Computed values

According to RPBE//rev-vdW-DF2, SiHOC(CH₃)(CHC(CH₃)(O)) on Mo(321) (remark: the same calculation in rev-vdW-DF2 missed its lab check) has a formation energy ΔEf with respect to gaseous CH₄, H₂O, SiH₄ and H₂ of 3.36 eV. According to HSE06 on r2SCAN geometries, Si3Ge (P-4m2) with Sb on 3.12% of the Ge sites (3.8×10²⁰ cm⁻³) (ordered alloy, periodic array of neutral dopants, at the undoped r2SCAN lattice, no spin-orbit coupling) (remark: not checked against measurements) has a n/ND of 1 and a calculated energy gap of the pure host crystal of 0.905 eV. According to rev-vdW-DF2, CH₃C/NbSi₂(101̄2) adlayer system with Si termination (lateral cell area: 1.53 nm²) has a work function at a coverage of 0.7 per nm² of 4.83 eV, an average Bader charge per adsorbate at a coverage of 0.7 nm⁻² of -1.63 e, a work function at a coverage of 2.6 per nm² of 4.49 eV, an average Bader charge per adsorbate at a coverage of 2.6 nm⁻² of -1.59 e, a work function at a coverage of 3.9 per nm² of 4.27 eV and an average Bader charge per adsorbate at a coverage of 3.9 nm⁻² of -1.51 e. At the optB88-vdW//rev-vdW-DF2 level, the reaction CH2CH* → C2H2* + H* on Pt(111) (remark: the same calculation in rev-vdW-DF2 missed its lab check) shows an Ea from the adsorbed reactant of 0.88 eV. At the LAK on r2SCAN geometries level, an O atom (bonded to 1 Ga and 2 Zn; 3.39 Å from the defect) at an O vacancy holding two H (charge 0; as two H on metals; the missing O was bonded to 3 Ga; nearest metals Ga at 1.6 Å, Ga at 2.1 Å, Ga at 2.8 Å, Ga at 2.9 Å and Zn at 3.3 Å) in InGaZnO₄ quenched into the amorphous state at 3 K ps⁻¹ (remark: such values missed their lab check; a learned potential made the glass; includes a lasting rearrangement of the glass) shows a ¹⁷O quadrupole coupling constant (C_Q) of -4.15 MHz. According to HSE06, an adatom of F on free-standing monolayer phosphorene (remark: such sites, shapes and spins missed their lab check) has a μ_spin, net, at charge +1 of 0.0 Bohr magnetons, a nearest-neighbor F–P distance in charge state +1 of 1.57 Å, a F height above the top atomic layer in charge state +1 of 1.15 Å, a Bader charge of F for the defect in charge state +1 of -0.83 e, a μ_spin, net, at charge 0 of 1 Bohr magnetons and a nearest-neighbor F–P distance in charge state 0 of 1.64 Å. At the ωB97M-V/SMD//B3LYP-D4 level, the aqueous ZrF₃-OZr(OH)₃ + F⁻ reaction (Zr–O cleavage, ZrO₂ cluster model) (microsolvated by 3 extra waters, 1 mol/L etchant, metal binds the entering ligand first) (remark: this method missed its lab check; the metal has fewer neighbors than in many solids, so may react far more easily than its film; the metal may hold too few waters; ωB97M-V's barriers on metals are below measured ones; forms with a further bridge, which can be much lower, were left out) shows an in vacuo electronic energy contribution to the free energy of activation at 25 °C of 42.1 kJ mol⁻¹, an implicit solvation term in ΔG‡ (25 °C) of 21.5 kJ mol⁻¹, a ΔZPE‡ at 25 °C of 2.4 kJ mol⁻¹, a thermal enthalpy part of the Gibbs energy barrier at 25 °C of -3.0 kJ mol⁻¹ and a -TΔS term in the Gibbs free energy barrier at 25 °C of 6.2 kJ mol⁻¹. At the PBEsol + Boltzmann transport with a constant mean free path level, IrNb (#123) (geometry optimized at the r²SCAN level) (remark: the same calculation in r2SCAN missed its lab check; the lattice has imaginary phonons at 295 K in one or more functionals) shows an ordinary RH (B ∥ a, B → 0, 295 K) of 0.883 ×10⁻¹⁰ m³/C, an ordinary part of the weak-field Hall coefficient at 295 K for H//c (RH < 0 if electron-like) of 0.292 ×10⁻¹⁰ m³/C and a 295 K ordinary Hall coeff. (low field, avg. over directions, − for electrons, + for holes) of 0.686 ×10⁻¹⁰ m³/C. According to a collision-limit estimate on ωB97M(2)//PBE0-D3(BJ) with Lindemann falloff, the gas-phase reaction MoOBr3 → MoOBr2 + Br (remark: not checked against measurements) has a log10 of an upper bound on the rate constant in s⁻¹ at 300 °C, in 100 Pa of N₂ of -9.4. According to harmonic transition-state theory on optB88-vdW//rev-vdW-DF2, RhCl(CO)₂(a) → RhCl(CO)(a) + CO(a) on boron-precovered rhodium (111) at 23.8 B nm⁻² (lateral cell area: 1.01 nm²) (remark: the same calculation in rev-vdW-DF2 missed its lab check on clean surfaces' barriers; the layer has a lower arrangement that the search missed; the barrier may be too high, as the path starts above the reactants' lowest state; the surface itself rearranges; the layer rearranges into a lower form than its reference; may be too fast, as any rise to the separated fragments isn't counted) has a log10 of the reaction probability per incident gas molecule at 300 °C of 0.0. At the r2SCAN+rVV10 level, acetone adsorbed on α-quartz SiO2(0001) with 9.7 geminal silanols per nm² (undissociated, 0.70 molecules/nm²) (remark: this method missed its lab check) shows a binding energy to the surface (negative if bound) of -0.59 eV. According to DD-RSH-CAM, the point defect Ge(In) in Al₇InN₈ (#8) (chemically ordered alloy) has a shortest Ge–N bond length, q = +1 of 1.85 Å and an off-center distance of the Ge dopant, charge state +1 of 0.02 Å.